Computed values

| Crystal | System | Theory | Remark | NQCC C_Q for Ga-71 [MHz] |
|---|---|---|---|---|
| amorphous InGaZnO4 | Ga atom (bonded to 4 O; 3.93 Å from the defect) at an O vacancy (charge 0; the missing O was bonded to 1 In, 1 Ga and 2 Zn; nearest metals Ga at 1.5 Å, Zn at 1.7 Å, In at 2.3 Å, Zn at 2.6 Å and Zn at 3.3 Å) | HSE06 on r2SCAN geometries | such values missed their lab check; a learned potential made the glass; the sign means little, as η is near 1 | -12.6 |